Computed values

When SiSe2 (P-3m1) is calculated with SCAN0, the theoretical band gap is 1.8 eV. Experimentally, SiSe2 (phase not stated) has a band gap of 2.4 eV. We ran hybrid DFT (HSE06) on SiSb4Te7 (P-3m1) and found that its theoretical band gap is 0.5 eV.